SiH3SiH2 on acac-precovered Rh(111) (1.9 acac/nm²), 1.57 nm² cell, acac: acetylacetonate
functional: rev-vdW-DF2
remark: this method missed its lab check on clean surfaces; a bond is so stretched that an adsorbate may be little more than its pieces; an adsorbed state may be short-lived
ΔEf [SiH4(g)/H2(g) reference]: -3.86 eV

perovskite modification of LaScO3, SG Pnma, relaxed to σij = 0, pseudocubic a ≤ b ≤ c, one domain, 0 K, fixed strain
functional: LDA
total (electronic + ionic) dielectric constant along a: 30.6
zero-frequency dielectric constant for E ∥ b: 29.3
static relative permittivity along the c axis: 29.3

Ag in Fm-3m, Ga on Ag's site
functional: PBEsol
remark: this method missed its lab check
Ω_rel: -0.7 Å3
biaxial strain coefficient of the formation energy, (111) plane, tensile strain positive: 6 meV/%
strain derivative of the defect formation energy under uniaxial tension along [100]: 1 meV/%

the reaction Ru(tmm)(CO)3* → Ru(CH2C(CH)CH2)(CO)3* + H* on Ru/Si-terminated CsCl-type RuSi(110) precovered with 2.4 tmm per nm², 1.7 nm² cell, tmm: trimethylenemethane
functional: rev-vdW-DF2
remark: this method missed its lab check on clean surfaces' barriers
activation barrier relative to the adsorbed reactant: 1.22 eV
ETS relative to the gas-phase reactant: 0.65 eV
transition-state destabilisation relative to the clean surface, both energies referenced to the gas (positive = less stable): 0.22 eV